The reaction O-AlMe(OH)* + H2O → O-Al(OH)2* + CH4 (co-reactant's ligand exchange; following O-H* + AlMe3 → O-AlMe2* + CH4 and then O-AlMe2* + H2O → O-AlMe(OH)* + CH4; the grafted Al is bonded to one O and one OH of the surface) on α-cristobalite SiO2(101) with 4.9 single silanols per nm² (1.63 nm² cell) was studied in transition-state theory on HSE06-D3(BJ)//r2SCAN+rVV10 with a CCSD(T) cluster correction (remark: r2SCAN+rVV10 missed its lab check on barriers), where its log10(k$_{f}$/s⁻¹) at 400 °C starting from the adsorbed pre-reaction complex equals 2.1.